{"compound": "OH⁻ + SnCl(OH)2 fragmentation channel in DEA to gaseous SnCl(OH)3", "method": "r2SCAN-D4//ωB97X-D3(BJ)", "remark": "not checked against measurements", "thermochemical threshold energy at 0 K [eV]": 1.88}
{"compound": "the gas-phase dissociative ionization e⁻ + nPrOH → C2H5⁺ + CH2OH + 2 e⁻", "system": "parent molecule: 1-propanol", "method": "ωB97M-V//ωB97X-D3(BJ)", "thermochemical threshold energy at 0 K [eV]": 11.60}
{"compound": "gas-phase ion-pair formation e⁻ + SiMe(NMe2)3 → SiMe(NMe2)2⁺ + NMe2⁻ + e⁻", "method": "PBE0-D3(BJ)//ωB97X-D3(BJ)", "remark": "not checked against measurements", "thermochemical threshold energy at 0 K [eV]": 8.75}
{"compound": "dissociative electron attachment to gas-phase MoO2I2 yielding O⁻ and MoOI2", "method": "CCSD(T)//ωB97X-D3(BJ)", "remark": "not checked against measurements; some of this molecule's thresholds have a large triples correction", "thermochemical threshold energy at 0 K [eV]": 4.73}
{"compound": "reaction AlH2(NH3)(g) + e⁻ → AlH(NH3)⁺(g) + H(g) + 2e⁻", "method": "CCSD(T)//ωB97X-D3(BJ)", "remark": "not checked against measurements", "thermochemical threshold energy at 0 K [eV]": 9.09}
{"compound": "gas-phase dissociative electron attachment e⁻ + Rh(OMe) → Rh⁻ + OCH3", "method": "B2GP-PLYP-D3(BJ)//ωB97X-D3(BJ)", "remark": "not checked against measurements; an atom's spin-orbit lowering may be too small", "thermochemical threshold energy at 0 K [eV]": 1.51}
{"compound": "gas-phase ion-pair formation e⁻ + styrene → C8H7⁺ (SMILES [CH]=Cc1ccccc1) (rearranged) + H⁻ + e⁻", "method": "r2SCAN-D4//ωB97X-D3(BJ)", "remark": "not checked against measurements", "thermochemical threshold energy at 0 K [eV]": 10.21}
{"compound": "gas-phase dissociative electron attachment e⁻ + HfCl3(OiPr) → HfCl2(OiPr)⁻ + Cl", "method": "ωB97M-V//ωB97X-D3(BJ)", "remark": "not checked against measurements", "thermochemical threshold energy at 0 K [eV]": 4.38}
{"compound": "the gas-phase dissociative electron attachment e⁻ + Si(OH)2(OMe)2 → Si(OH)2(OMe)⁻ + OCH3", "method": "r2SCAN-D4//ωB97X-D3(BJ)", "remark": "not checked against measurements", "thermochemical threshold energy at 0 K [eV]": 3.79}
{"compound": "gas-phase dissociative ionization e⁻ + CF3CH2 → CH2=CF2 + F⁺ + 2 e⁻", "system": "parent molecule: 2,2,2-trifluoroethyl radical", "method": "ωB97M-V//ωB97X-D3(BJ)", "remark": "not checked against measurements", "thermochemical threshold energy at 0 K [eV]": 20.06}
{"compound": "dissociative electron attachment to gas-phase SiH(NCO) yielding H⁻ and Si(NCO)", "method": "r2SCAN-D4//ωB97X-D3(BJ)", "remark": "not checked against measurements", "thermochemical threshold energy at 0 K [eV]": 2.27}
{"compound": "capture of a free electron by vapor-phase GeH3(CF3) with dissociation to GeH3⁻ + CF3", "method": "PBE0-D3(BJ)//ωB97X-D3(BJ)", "remark": "not checked against measurements", "thermochemical threshold energy at 0 K [eV]": 1.53}
{"compound": "the gas-phase dissociative ionization e⁻ + Co(CO)2(NO)(N2) → Co(CO)(NO)(N2)⁺ + CO + 2 e⁻", "method": "B2GP-PLYP-D3(BJ)//ωB97X-D3(BJ)", "remark": "not checked against measurements", "thermochemical threshold energy at 0 K [eV]": 8.52}
{"compound": "dissociative electron ionisation of an isolated AlBr3(CO) molecule giving neutral AlBr2(CO), Br⁺ and 2 outgoing electrons", "method": "PBE0-D3(BJ)//ωB97X-D3(BJ)", "remark": "not checked against measurements", "thermochemical threshold energy at 0 K [eV]": 15.86}
{"compound": "gas-phase dissociative ionization e⁻ + SnCl2(OEt) → SnCl2 + OEt⁺ (rearranged) + 2 e⁻", "method": "B2GP-PLYP-D3(BJ)//ωB97X-D3(BJ)", "remark": "not checked against measurements", "thermochemical threshold energy at 0 K [eV]": 7.60}
{"compound": "gas-phase dissociative electron attachment e⁻ + Y(OMe) → Y + OCH3⁻", "method": "PBE0-D3(BJ)//ωB97X-D3(BJ)", "remark": "not checked against measurements; an atom's spin-orbit lowering may be too small", "thermochemical threshold energy at 0 K [eV]": 3.56}
{"compound": "the gas-phase dissociative electron attachment e⁻ + TaF4(OiPr) → TaF3(OiPr) + F⁻", "method": "ωB97M-V//ωB97X-D3(BJ)", "remark": "not checked against measurements", "thermochemical threshold energy at 0 K [eV]": 2.71}
{"compound": "gas-phase dissociative ionization e⁻ + GeH2(iPr) → GeH(iPr)⁺ + H + 2 e⁻", "method": "r2SCAN-D4//ωB97X-D3(BJ)", "remark": "not checked against measurements", "thermochemical threshold energy at 0 K [eV]": 10.33}
{"compound": "the gas-phase ion-pair formation e⁻ + AlMe2(NH3) → AlMe2⁻ + NH3⁺ + e⁻", "method": "CCSD(T)//ωB97X-D3(BJ)", "remark": "not checked against measurements", "thermochemical threshold energy at 0 K [eV]": 10.02}
{"compound": "dissociative electron ionisation of an isolated SiCl(OSiH3) molecule giving neutral Si(OSiH3), Cl⁺ and 2 outgoing electrons", "method": "PBE0-D3(BJ)//ωB97X-D3(BJ)", "remark": "not checked against measurements", "thermochemical threshold energy at 0 K [eV]": 17.58}
{"compound": "dissociative electron ionisation of an isolated ZrF4(NH3) molecule giving neutral ZrF3(NH3), F⁺ and 2 outgoing electrons", "method": "B2GP-PLYP-D3(BJ)//ωB97X-D3(BJ)", "remark": "not checked against measurements", "thermochemical threshold energy at 0 K [eV]": 24.15}
{"compound": "gas-phase dissociative ionization e⁻ + Sb(SiMe3) → Sb⁺ + SiMe3 + 2 e⁻", "method": "B2GP-PLYP-D3(BJ)//ωB97X-D3(BJ)", "remark": "not checked against measurements; an atom's spin-orbit lowering may be too small", "thermochemical threshold energy at 0 K [eV]": 10.93}
{"compound": "the gas-phase dissociative ionization e⁻ + SnH2(C2H4) → SnH(C2H4)⁺ + H + 2 e⁻", "method": "PBE0-D3(BJ)//ωB97X-D3(BJ)", "remark": "not checked against measurements", "thermochemical threshold energy at 0 K [eV]": 9.11}
{"compound": "gas-phase dissociative electron attachment e⁻ + SiCl3(OtBu) → SiCl2(OtBu) + Cl⁻", "method": "r2SCAN-D4//ωB97X-D3(BJ)", "remark": "not checked against measurements", "thermochemical threshold energy at 0 K [eV]": 1.09}
{"compound": "gas-phase dissociative electron attachment e⁻ + GaMe(PH3) → Ga(PH3)⁻ + CH3", "method": "B2GP-PLYP-D3(BJ)//ωB97X-D3(BJ)", "remark": "not checked against measurements", "thermochemical threshold energy at 0 K [eV]": 2.28}
{"compound": "dissociative electron attachment to gas-phase SiFClI yielding F⁻ and SiClI", "method": "CCSD(T)//ωB97X-D3(BJ)", "remark": "not checked against measurements", "thermochemical threshold energy at 0 K [eV]": 1.33}
{"compound": "gas-phase dissociative electron attachment e⁻ + BMeBr → BMe + Br⁻", "method": "PBE0-D3(BJ)//ωB97X-D3(BJ)", "remark": "not checked against measurements", "thermochemical threshold energy at 0 K [eV]": 0.34}
{"compound": "gas-phase dissociative electron attachment e⁻ + iPr-fmd → (CH3)2CHNCHNC(CH3)2 + H⁻", "system": "parent molecule: the neutral radical of the N,N'-diisopropylformamidinato ligand", "method": "PBE0-D3(BJ)//ωB97X-D3(BJ)", "remark": "not checked against measurements", "thermochemical threshold energy at 0 K [eV]": 0.90}
{"compound": "gas-phase ion-pair formation e⁻ + c-C4H8 → C4H7⁺ (SMILES [CH]1CCC1) + H⁻ + e⁻", "system": "parent molecule: cyclobutane", "method": "r2SCAN-D4//ωB97X-D3(BJ)", "remark": "not checked against measurements", "thermochemical threshold energy at 0 K [eV]": 10.28}
{"compound": "gas-phase ion-pair formation e⁻ + Ge(NMe2) → Ge⁺ + NMe2⁻ + e⁻", "method": "B2GP-PLYP-D3(BJ)//ωB97X-D3(BJ)", "remark": "not checked against measurements", "thermochemical threshold energy at 0 K [eV]": 10.52}
{"compound": "gas-phase dissociative electron attachment e⁻ + ZnCl(NEt2) → Zn(NEt2) + Cl⁻", "method": "B2GP-PLYP-D3(BJ)//ωB97X-D3(BJ)", "remark": "not checked against measurements", "thermochemical threshold energy at 0 K [eV]": 1.10}
{"compound": "reaction HOI(g) + e⁻ → OH⁺(g) + I(g) + 2e⁻", "method": "ωB97M-V//ωB97X-D3(BJ)", "remark": "not checked against measurements", "thermochemical threshold energy at 0 K [eV]": 14.91}